Calculations on zirconium-site titanium paired with a vacant oxygen site (Ti(Zr)–Va(O)) in monoclinic zirconium(IV) oxide (space group P2₁/c, no. 14) (charge +1, spin 1/2, on the O site with 3 Zr at a mean 2.09 Å, about C1 symmetry, nucleus: Zr with 7 O at 2.07 to 2.31 Å, 3.34 Å from the atom with the most spin) with PBEsol on HSE06 geometries (remark: not checked against measurements) yield a quadrupole coupling eQVzz/h of ⁹¹Zr of -31.7 MHz. With HSE06, we obtain for hafnium-site silicon paired with hafnium-site strontium (Si(Hf)–Sr(Hf)) in HfZrO₄ (hafnium zirconate) (space group Pc, no. 7) (polar orthorhombic phase, Hf and Zr in alternate (001) planes, charge -1, spin 1/2, about C1 symmetry, nucleus: Zr with 7 O at 2.06 to 2.34 Å, 2.15 Å from the atom with the most spin) (remark: this charge is never the stable one) a quadrupole coupling eQVzz/h of ⁹¹Zr of 34.0 MHz, a field-gradient asymmetry η of 0.57, a net spin on the atom (in its Voronoi cell) of 0.003 electrons and a net p spin on the atom (in its PAW sphere) of 0.001 electrons.